Simulation summary

ordered In0.875Al0.125P0.375Sb0.625 (P3m1) was studied in PET-OMat-S (machine-learned potential), where its ΔHf equals -0.11 eV/atom.
alpha-alane (AlH3) (-2.4% biaxial strain in the (0001) plane, other dimensions held) was studied in PBEsol (remark: doubtful), where its hole eff. mass (directional harmonic avg.) equals 1.194 m0.
shandite-type Ni3Sn2S2 (+2% biaxial strain in the (11-20) plane) was studied in PBEsol, where its strain perpendicular to the (11-20) plane equals -1.790 %.
Within MS2, an ultrathin sheet of Mo1 Se2 (on the lattice of MoS2) is found to have an EA of 3.85 eV.
Fe1 Ge4 Mn3 (R3) (at 6 GPa) was studied in PBEsol, where its calculated bandgap energy equals 0.00 eV.
Pb1 S2 Zn1 (Pmmn) was studied in PBEsol, where its volume per atom equals 20.8 Å^3/atom.
Within PET-OMat-S (machine-learned potential), ordered InP0.4As0.6 (Cm) (remark: without LO-TO splitting) is found to have a top zone-centre optical mode of 301 cm-1.
Within r²SCAN, Nb1 O5 V1 (Pmn2_1) (-3% uniaxial strain along [010]) is found to have a unit-cell edge length a of 3.713 angstrom, a cell parameter along the b axis of 3.885 angstrom, a unit cell dimension c of 12.44 angstrom, a density ρ of 4.143 g/cm3, a mean NN distance of 1.773 angstrom and a distance from niobium to the closest atom in its first coordination shell of 1.790 angstrom.
Within PBE, Sn2GeSi (R3m) (-3% uniaxial strain along [0001]) is found to have a density of states within about 0.2 eV of the Fermi energy of 0.169 states/eV per atom.
Au4 Pt1 (Im-3m) (on the lattice of PtHg4) was studied in LDA (remark: doubtful), where its density of states within about 0.2 eV of the Fermi energy equals 0.531 states/eV per atom.
ordered In0.5Ga0.5S (P-6m2) was studied in PBE+D3(BJ), where its volume per atom equals 23.8 Å^3/atom.
As1 H8 Na2 O10 P1 (Pm) (at 6 GPa) was studied in LAK (remark: doubtful: the cell isn't fully relaxed), where its calculated direct gap Eg,dir equals 5.424 eV.
Within AM05, TaNbCN (P3m1) (+1.2% uniaxial strain along [0001]) is found to have a density of states within about 0.2 eV of the Fermi energy of 0.531 states/eV per atom and a ⟨vF⟩ of 3.694 10⁵ m/s.
Bi2 F2 O1 Sr2 Ti2 (I4/mmm) was studied in BLYP, where its ΔHf equals -2.21 eV/atom.
Hf1 S4 V1 (P-6m2) (spins ferromagnetic) was studied in PBE+D3(BJ), where its density of states within about 0.4 eV of the Fermi energy equals 0.340 states/eV per atom, its spin polarization near EF equals -18.89 % and its maximum site-projected spin moment equals 0.817 Bohr magnetons.
In2 Li1 Rh1 (Fm-3m) was studied in vdW-DF, where its elastic constant C44 equals 49.43 GPa, its Poisson's ratio from the Hill-averaged bulk and shear moduli equals 0.327, its polycrystalline longitudinal sound velocity equals 3.793 km s⁻¹, its transverse sound velocity vt of the polycrystalline aggregate equals 1.925 km s⁻¹ and its θD from elastic constants equals 243.0 K.